Computed values

HSE06 on r2SCAN geometries gives an O atom (bonded to 2 In, 1 Ga and 1 Zn at 1.97 to 2.36 Å) in amorphous InGaZnO₄ quenched at 270 K/ps (defect-free, quenched sample 7) (remark: such values missed their lab check; a learned potential made the glass) a quadrupole coupling C_Q of ¹⁷O of -1.83 MHz.